First-principles data

Q: What does r²SCAN give for Sb_Si at the a-Ti$_{0.50}$Si$_{0.50}$/Si contact (sample 1, plane 1, site 4, neighbours: 4 Ti, 3 Si)?
A: The volume added by the dopant is 10.3 Å³, the energy left once the dopant is taken out is 0.00072 eV and the volume change left once the dopant is taken out, in size is 0.0072 Å³.

Task: estimate the r²SCAN result for As substituting for Si in plane 5 (site 4, 4 Si neighbors) at the a-Ti$_{0.50}$Si$_{0.50}$/Si interface, sample 14.
Answer: volume added by the dopant 3.65 Å³, energy left once the dopant is taken out 0.00070 eV and volume change left once the dopant is taken out, in size 0.18 Å³